First-principles data

r²SCAN run on Ga vacancy near the In0.5Ga0.5As(110)/Al2O3 interface, d = 1.0 Å from interface 1 on the In0.5Ga0.5As side, upper In0.5Ga0.5As (110) face contacting Al2O3, 3×As + 1×O coordination (remark: one site in one model; one charge is only metastable; includes a wider rearrangement of the stack; not converged with the cell's size; the same calculation in HSE06 missed its lab check) finished: 0/-1 trap level above the In0.5Ga0.5As valence band edge = -0.28 eV, -1/-3 trap level above the In0.5Ga0.5As valence band edge = 0.70 eV
HSE run on β-Ga2O3 (C2/m), S on O's site next to interstitial O, in its lowest form at each charge (remark: the pair may not be bound; its two charges lie on unlike sites or axes; not checked against measurements) finished: transition level (0/-2) above Ev = 4.08 eV, pressure coefficient of the energy separation from the VBM up to the (0/-2) level = 36 meV/GPa, ∂(E_CBM − ε(0/-2))/∂P = 10 meV/GPa